BiSbSe$_{3}$, 2D slab, two layers, parallel, Se over a deeper Se
functional: HSE
computed minimum direct energy gap: 0.847 eV